Crystal & Space group & System & Functional & Remark & Result \\
\hline
Si(111), with one OH on each top Si atom & - & ordered monolayer of the aminosilane C10H17NSi (O-H* + R-SiMe2(NMe2) → O-SiMe2R* + HNMe2, R = phenyl), 3.13 molecules per nm², 2 per cell & rev-vdW-DF2 & includes a rearrangement of the surface & mean number of surface anchoring bonds 1 per molecule; average adsorbate–substrate bond length d(Si–O) 1.69 angstrom \\
a free-standing (110) film of 4 cation layers cut from α-PbO2-type (Pbcn) GeO2 & - & indexed on a 4.3 × 5.3 × 4.8 Å cell, with 2 H2O taken up on each face per 33 Å² cell & LDA on r²SCAN+rVV10 geometries & not checked against measurements; sensitive to the arrangement of H & absolute electrostatic potential energy difference between the vacuum regions on either side of the slab 0.00 eV \\
hydroxylated (101) face of α-cristobalite SiO$_2$ with 4.9 OH nm⁻² present as single silanols & - & band of the symmetric Hf-O stretch of O bonded to C and Hf (mixed with the O-C stretch of CH3 bonded to O; one mode per cell) at the reacting site after the step O-Hf(OMe)3* + H2S → O-Hf(OMe)2(SH)* + MeOH (earlier: Hf(OMe)4 monomer binds at O-H and loses OMe as MeOH), cell area 1.6 nm² & rev-vdW-DF2 & the product may have lower forms & ⟨d⟩ of the stretching bonds 1.927 angstrom \\
ZrSiO4 & I41/amd & P on Si's site next to Y on Zr's site, in its lowest form at each charge & DD-r²SCAN & the pair may not be bound; its two charges lie on unlike sites or axes; not checked against measurements & transition level (0/2-) above E$_v$ 6.77 eV; dε(0/-2)/dP, referenced to the VBM 23 meV/GPa; pressure coefficient of the (0/-2) transition level relative to the conduction band, as depth below the CBM 4 meV/GPa \\
clean h-La$_2$O$_3$(0001) surface & - & S atom (bonded to H and C, and to La of the surface) of intact adsorbed EtSH, 0.83 nm⁻² coverage & r²SCAN ΔSCF on r²SCAN+rVV10 geometries & its lab check passed, but had no case like this; at best metastable, as a reacted form is lower; a little less sure, as it converged slowly & S 2p3/2 BE (vs. E$_{vac}$ of the adsorbate-free surface, one-point calibration to experiment) 168.52 eV \\
amorphous 3:2:1 indium-gallium-zinc oxide & - & O atom (neighbours Ga at 1.86 Å (which has 4 O), Ga at 2.02 Å (5 O), In at 2.12 Å (6 O), In at 2.18 Å (6 O)), sample 5, generated by quenching, no defect introduced, smeared by 1 eV, energy axis anchored to the peak position measured for ZnO & LAK with a full core hole on r²SCAN geometries & not checked against measurements; a learned potential made the glass & cross section at the 1st of 2 maxima in the O K-edge NEXAFS spectrum 1.21 Mb; O K-edge XANES peak height (absolute cross section, 2nd of 2 peaks) 0.73 Mb \\
cubic C & Fd$\bar{3}$m & Al–Sn complex (Al$_{\mathrm{C}}$–Sn$_{\mathrm{C}}$), charge state 0, total spin 1/2, point group approx. Cs & DD-PBE0 on HSE06 geometries & - & total net spin on aluminum atoms 0.02 electrons; total net spin on carbon atoms 0.96 electrons; total net spin on tin atoms 0.02 electrons \\
anatase-type TiO$_2$ with Ti-site co-doping by 3 V and 1 Li per 16 formula units & - & most favorable arrangement found, no external stress & HSE06 on r²SCAN+rVV10 geometries & the same calculation in r2SCAN+rVV10 missed its lab check; these methods wrongly put other TiO2 phases below rutile & total energy with respect to the rutile phase -84.9 meV per formula unit \\
interstitial O near the interface of amorphous HfO2 on monolayer WS2 & - & 0.3 Å into the monolayer WS2 from interface 1, bonded to 3 Hf at charge +1, bonded to 3 Hf at charge -2 & HSE06+D3(BJ) & one site in one model; the defect moves or rebonds away from this site; its depth differs with its charge & total spin moment in charge state +1 1 Bohr magnetons; shortest bond length of the O atom, to Hf, charge state +1 1.974 angstrom; IAO charge of the O atom, charge state +1 -0.76 e; largest local magnetic moment by Hirshfeld analysis, on O, charge state +1 0.56 Bohr magnetons \\
tetragonal (P42/nmc) phase of HfO$_2$ doped with La on 6.25% of cation sites, with 1.56% of the O sites vacant for charge compensation & - & Hf$_{30}$La$_2$O$_{63}$ SQS supercell, one configuration, matched to the polar phase's (001) plane at 0% biaxial strain, own lowest-energy orientation & GGA-PBEsol & not checked against measurements; the tetragonal cell is distorted, and is tetragonal only on average & shortest lattice parameter of the pseudocubic cell 5.044 angstrom; b$_{pc}$ (a$_{pc}$ ≤ b$_{pc}$ ≤ c$_{pc}$) 5.127 angstrom; long-axis lattice parameter of the pseudocubic cell 5.259 angstrom \\
gaseous ScCl2 & - & name: scandium dichloride & G0W0@ωB97X-D3(BJ)//ωB97X-D3(BJ) & not checked against measurements & binding energy of occupied level 7 counted down from the HOMO, degenerate levels counted once 39.3 eV \\
monoclinic HfO2 & P21/c & C on O's site next to Zr on Hf's site, charge -1, spin 1/2, on the O site with 4 Hf at a mean 2.20 Å, about C1 symmetry, nucleus: Hf with 6 O at 2.08 to 2.24 Å and 1 C at 2.21 Å, 2.21 Å from the atom with the most spin & PBEsol on HSE06 geometries & this charge is never the stable one & spin density integrated over the atom's Voronoi cell 0.000 electrons \\